The reaction [C4H10O3Si]H* + RuO4 → [C4H10O3Si]ORuO2(OH)* at a full inhibitor layer of butyltrihydroxysilane (bound by Si(nBu)(OH)3 + NH2* → SiC4H11O3* + NH3; 3.4 per nm²), less one molecule per cell, on amorphous Si3N4 with 4.3 NH2 and 4.3 NH per nm² (1.16 nm² cell) was studied in rev-vdW-DF2//r²SCAN+rVV10 (remark: not checked against measurements; its edge-sharing tetrahedra may be unusually reactive; one patch of a glass that a learned potential made; the reference layer relaxed to a lower form; the slab has a lower form), where its transition-state energy (relative to the separated reactants) equals 0.52 eV, its activation barrier (from the adsorbed state) equals 1.27 eV and its reaction energy (from the separated reactants to the adsorbed products) equals -0.80 eV.
the isolated neutral Cr–Ba diatomic system (lab energies for Ba on stationary Cr, classical scattering off the repulsive wall of the lowest electronic state found) was studied in scalar-relativistic r²SCAN (remark: not checked against measurements), where its nuclear stopping cross section (at 364 eV) equals 644 eV Å², its nuclear stopping cross section (at 1092 eV) equals 1210 eV Å², its nuclear stopping cross section (at 3641 eV) equals 2160 eV Å² and its nuclear stopping cross section (at 10923 eV) equals 3410 eV Å².
the gas-phase reaction WF6(NHMe2) → WF6 + HNMe2 was studied in a collision-limit estimate on PBE0-D3(BJ) (remark: not checked against measurements), where its log10 of an upper bound on the high-pressure rate constant in s⁻¹ (200 °C) equals 12.4.
Ti in P63/mmc was studied in r2SCAN, where its bulk modulus equals 117 GPa. As measured, Ti (α, P63/mmc) has a bulk modulus of 108.4 GPa.
Within r²SCAN+rVV10, the reaction Hf(NMe2)4 → C8H23HfN4* + H* (by C-H scission; Hf(NMe2)4 = tetrakis(dimethylamido)hafnium) at a full inhibitor layer of trimethylamine (bound by NMe3 → C3H8N* + ½ H2; 3.2 per nm²) on bare (0001) face of ruthenium (A = 1.57 nm² per cell) (remark: not checked against measurements) is found to have a transition-state energy (relative to the separated reactants) of 0.48 eV, an activation barrier (from the adsorbed state) of 1.29 eV, a shift of the transition-state energy by the inhibitor (inhibited less uninhibited surface, each at its best site) of 4.05 eV and a reaction energy (from the separated reactants to the adsorbed products) of -0.17 eV.
Within r2SCAN, a Ga atom (bonded to 5 O; to 4 O without the defect; 2.50 Å from the defect) at interstitial H (charge -1; as a hydroxyl; nearest metals Ga at 2.4 Å, Ga at 2.4 Å, Ga at 2.5 Å, Ga at 2.5 Å and Ga at 2.6 Å) in gallium zinc oxide (amorphous, 2 Ga per 1 Zn) (remark: such values missed their lab check; a learned potential made the glass; metals trap two of the electrons, and in HSE06 such forms are almost never as stable as charge +1) is found to have a quadrupole coupling C_Q of ⁷¹Ga of 19.9 MHz and a field-gradient asymmetry η of 0.34.
Se on Ag's site at the intrinsic stacking fault on (111) in Ag in Fm-3m was studied in r²SCAN (VASP), where its relaxation volume (far from the fault) equals 5.5 Å³.
gaseous Ir(OMe)3⁺ (doublet, cation of: trimethoxoiridium) was studied in ωB97X-D3(BJ), where its zero-point energy equals 3.443 eV.
the EI fragmentation TiCl(OH)3 + e⁻ → [OH]⁺ + TiCl(OH)2 + 2e⁻ (gas phase) was studied in PBE0-D3(BJ)//ωB97X-D3(BJ) (remark: not checked against measurements), where its thermochemical threshold energy at 0 K equals 17.28 eV.
Within HSE06 on r²SCAN+rVV10 geometries, cobalt-doped ZrO2, antipolar orthorhombic phase (Pbca), 3.12% of cation sites doped, 1.56% of oxygen sites vacant as compensation (fully relaxed Zr31CoO63 supercell, one special quasi-random structure) (remark: not checked against measurements) is found to have a theoretical band gap (counting any defect levels) of 4.28 eV.
Aluminum substituting for lanthanum (Al_La) in A-type La2O3 (charge -1, spin 1/2, about Cs symmetry, nucleus: La with 7 O at 2.37 to 2.83 Å, 3.9 Å from the atom with the most spin) was studied in PBEsol on HSE06 geometries (remark: the cell is far too small for this state), where its net spin on the atom (in its Voronoi cell) equals 0.058 electrons.
Within LDA, the polar Pca2₁ phase of Hf0.5Zr0.5O2 with 12.5 cat.% Al and 12.5 cat.% Ta (σ = 0, Hf12Zr12Al4Ta4O64 SQS (one configuration), monodomain, direction 1 = longest axis, direction 3 = +P defined from the fluorite structure) (remark: not checked against measurements) is found to have an elastic constant C44 of 68 GPa, an elastic constant C55 of 71 GPa and an elastic constant C66 of 110 GPa.
a 4-layer stack of H-MoTe2 in AbA CaC BcB CbC stacking (site order: bottom to top, uppercase = anion) was studied in r²SCAN+rVV10 (remark: not checked against measurements), where its interlayer binding energy (per interface) equals 21.96 meV/Å², its electrostatic potential step (vacuum above minus below) equals 104.8 mV and its out-of-plane 2D polarization (positive upward) equals 0.928 pC/m.
Cr-doped tetragonal (P42/nmc) Hf0.5Zr0.5O2 with Cr on 12.5% of cation sites and compensating vacancies on 3.12% of O sites (fully relaxed Hf14Zr14Cr4O62 supercell, one special quasi-random structure) was studied in LDA (remark: the same calculation in r2SCAN+rVV10 missed its lab check; the tetragonal cell is distorted, and is tetragonal only on average), where its mean static permittivity (at fixed strain) equals 27.5, its lowest principal static permittivity (at fixed strain) equals 22.4, its middle principal static permittivity (at fixed strain) equals 28.1 and its highest principal static permittivity (at fixed strain) equals 31.9.
Within transition-state theory on optB88-vdW//r²SCAN+rVV10, the reaction O-H* + SiMe2(nBu)(NMe2) → O-SiMe2(nBu)* + HNMe2 (SiMe2(nBu)(NMe2) = butyl(dimethylamino)dimethylsilane) on a-HfO2 with a surface OH coverage of 6.7 per nm² (lateral cell area 1.19 nm², under 10 Pa of gas) (remark: r2SCAN+rVV10 missed its lab check on sticking probabilities; crowded by its periodic images; one patch of a glass that a learned potential made) is found to have a log10 of the net rate per site in s⁻¹, ignoring competing reactions (150 °C) of -0.8, a log10 of the net rate per site in s⁻¹, ignoring competing reactions (250 °C) of -1.1, a log10 of the net rate per site in s⁻¹, ignoring competing reactions (350 °C) of -1.7 and a log10 of the net rate per site in s⁻¹, ignoring competing reactions (450 °C) of -2.0.
the gas-phase reaction SeMe → Se + Me was studied in PBE0-D3(BJ), where its Se-C distance to the leaving ligand in the reactant equals 1.932 Å, its total Wiberg-Mayer bond order to the leaving ligand equals 1.06, its relaxed force constant of the bond that breaks equals 264 N/m, its Bader charge on the leaving ligand in the reactant equals -0.06 e and its electronic dissociation energy to unrelaxed fragments equals 307 kJ/mol.
The reaction O-H* + (O)2MoCl3* → (O)3MoCl2* + HCl (later ligand exchange; following O-H* + MoCl5 → O-MoCl4* + HCl and then O-H* + O-MoCl4* → (O)2MoCl3* + HCl; the grafted Mo is bonded to two O and one OH of the surface) on hydroxyl-covered α-Al2O3(0001) surface bearing 15.3 bridging OH groups nm⁻² (A = 1.37 nm² per surface cell) was studied in RPBE//r²SCAN+rVV10 (remark: not checked against measurements; the initial surface has a lower form), where its reaction energy (to the separated products) equals 0.29 eV and its reaction energy (to the adsorbed products, before desorption) equals 0.18 eV.
Within r²SCAN+rVV10//rev-vdW-DF2, solid B3N3H6 (SMILES B1NBNBN1) (crystal of discrete molecules, P43212, 4 f.u. per primitive cell) (remark: the same calculation in rev-vdW-DF2 missed its lab check on differences between like compounds; melting and decomposition are ignored) is found to have a log10 of the vapor pressure in Pa (-100 °C) of -2.8, a log10 of the vapor pressure in Pa (-50 °C) of 0.8, a log10 of the vapor pressure in Pa (0 °C) of 3.1, a log10 of the vapor pressure in Pa (25 °C) of 4.0 and a sublimation temperature at a vapor pressure of 1 Torr of 249 K.
the gas-phase dissociation TiCl2(NMe2)2⁻ → TiCl2(NMe2)⁻ + NMe2 was studied in ωB97M-V//ωB97X-D3(BJ) (remark: not checked against measurements), where its dissociation energy at 0 K equals 3.36 eV.
Within r2SCAN, an O atom (bonded to 2 Ga and 1 Zn; 2.41 Å from the defect) at interstitial H (charge +1; as a hydroxyl; nearest metals Ga at 2.6 Å, Zn at 2.7 Å, In at 2.7 Å, In at 3.0 Å and In at 3.0 Å) in melt-quenched amorphous InGaZnO4 (quench rate 270 K/ps) (remark: such values missed their lab check; a learned potential made the glass; includes a lasting rearrangement of the glass) is found to have a quadrupole coupling C_Q of ¹⁷O of 5.03 MHz and a field-gradient asymmetry η of 0.33.
Within transition-state theory on r²SCAN+rVV10, Hf(NO3)4 adsorbed on bare (0001) face of cobalt (lateral cell area 0.84 nm², under 10 Pa of gas) (remark: a lower, reacted state exists) is found to have a log10 of the equilibrium fractional coverage by the intact molecule, ignoring reactions (250 °C) of 0.0.
Within r²SCAN-D4//ωB97X-D3(BJ) (ωB97X-V for some structures), the reactant complex (RC) for the addition reaction WOF4 + BH3 → WH(BH2O)F4 in the gas phase (singlet spin state) (remark: not checked against measurements) is found to have an enthalpy at 298 K relative to the separated reactants of -48.2 kJ/mol.
Germanium substituting for silicon (Ge_Si) in 4H-SiC in P6_3mc, No. 186 (4H phase, 1×10²⁰ cm⁻³ neutral defects on Si h sites) was studied in PBEsol (partly with r²SCAN force constants) + T-matrix and Boltzmann transport (remark: the same calculation in r2SCAN missed its lab check), where its mean phonon-defect scattering rate from the force-constant change alone (2 THz) equals 0.0022 ns⁻¹, its mean phonon-defect scattering rate from the force-constant change alone (3 THz) equals 0.015 ns⁻¹, its mean phonon-defect scattering rate from the force-constant change alone (4 THz) equals 0.062 ns⁻¹, its mean phonon-defect scattering rate from the force-constant change alone (6 THz) equals 0.67 ns⁻¹, its mean phonon-defect scattering rate from the force-constant change alone (8 THz) equals 6.8 ns⁻¹ and its mean phonon-defect scattering rate from the force-constant change alone (12 THz) equals 4.2 ns⁻¹.
Within r²SCAN+rVV10//rev-vdW-DF2, an adlayer of MoCp on Si-terminated Mo3Si(110) (2.03 nm² cell) (remark: not checked against measurements) is found to have a mean formation energy per adsorbate (0.5 per nm², against Mo(s), CH4(g) and H2(g)) of 4.89 eV, a mean formation energy per adsorbate (1.0 per nm², against Mo(s), CH4(g) and H2(g)) of 4.92 eV, a mean formation energy per adsorbate (1.5 per nm², against Mo(s), CH4(g) and H2(g)) of 4.97 eV, a mean formation energy per adsorbate (2.0 per nm², against Mo(s), CH4(g) and H2(g)) of 4.96 eV, a mean formation energy per adsorbate (3.0 per nm², against Mo(s), CH4(g) and H2(g)) of 5.28 eV and a mean formation energy per adsorbate (3.4 per nm², against Mo(s), CH4(g) and H2(g)) of 5.44 eV.
gaseous B(AsH3) (name: (arsine)boron) was studied in ωB97M-V//ωB97X-D3(BJ), where its change in the cation's energy on relaxing from the neutral's geometry equals -0.16 eV and its change in the anion's energy on relaxing from the neutral's geometry (the anion is in loosely held pieces) equals -0.39 eV.
Within r²SCAN + dilute-defect thermodynamics, interstitial Al in Al3Zr in I4/mmm (Al-Al dumbbell on Al's site, oriented about ⟨001⟩, D023 structure) (remark: not checked against measurements) is found to have an effective (Arrhenius) formation energy at 300 °C (stoichiometric crystal) of 2.26 eV, an effective (Arrhenius) formation energy at 300 °C (0.2 at.% excess Al) of 1.74 eV and an effective (Arrhenius) formation energy at 300 °C (0.2 at.% excess Zr) of 2.67 eV.
Bismuth substituting for indium (Bi_In) in bixbyite In2O3 in Ia-3, No. 206 (In site with O coordination number 6 and average bond distance 2.19 Å, supercell moment 0 μB for charge +2, 1 μB for charge +1, metastable atomic arrangement for charge +2) was studied in DD-r²SCAN (remark: such values missed their lab check), where its relaxation energy (charge +2, from the geometry of charge +1) equals 1.05 eV, its Huang Rhys factor (charge +2, from the geometry of charge +1) equals 19, its effective phonon energy (charge +2, along the +2/+1 configuration coordinate) equals 54 meV and its effective phonon energy (charge +1, along the +2/+1 configuration coordinate) equals 50 meV.
The reaction HfCl4 → HfCl3* + Cl* at a full inhibitor layer of thiophene (bound by thiophene → C4H4S*; 2.7 per nm²) on bare (110) face of tungsten (lateral cell area 1.48 nm², under 10 Pa of gas) was studied in transition-state theory on r²SCAN+rVV10 (remark: not checked against measurements; from a constrained structure, not a true saddle; with estimated vibrations), where its Arrhenius activation energy of the reaction from the adsorbed state (250 °C) equals 0.31 eV, its log10 of the prefactor of the reaction from the adsorbed state in s⁻¹ (250 °C) equals 13.1, its log10 of the rate constant of the reaction from the adsorbed state in s⁻¹ (250 °C) equals 10.1, its log10 of the reverse rate constant in s⁻¹ (250 °C) equals 11.3 and its log10 of the forward rate per site in s⁻¹, ignoring the reverse reaction (250 °C) equals 3.0.
Within scalar-relativistic r²SCAN, the isolated neutral Ni–Sn diatomic system (lowest-energy spin-unrestricted solution found) is found to have a net number of unpaired spins (1.3 Å apart) of 2, a net number of unpaired spins (1.4 Å apart) of 2, a net number of unpaired spins (1.5 Å apart) of 0.00, a net number of unpaired spins (1.6 Å apart) of 0.00, a net number of unpaired spins (1.8 Å apart) of 0.00 and a net number of unpaired spins (2 Å apart) of 0.00.
Within optB88-vdW//rev-vdW-DF2, Al(CH3)Br2* on Al-terminated Al3Ti(110) (remark: the same calculation in rev-vdW-DF2 missed its lab check) is found to have an adsorption energy (negative if bound) of -1.85 eV and a formation energy (against Al(s), HBr(g), CH4(g) and H2(g)) of -3.60 eV.
Within ωB97M-V//PBE0-D3(BJ), gaseous MnCp(CO)2(py) (py: pyridine) is found to have a ground-state spin multiplicity of 1.
Within PBEsol on rescaled r²SCAN geometries, a freestanding 0.52-nm-thick (100)-oriented thin film of TaAs in I4_1md, No. 109 (3 monolayers) is found to have a density of states at the Fermi level of 0.634 states/(eV atom).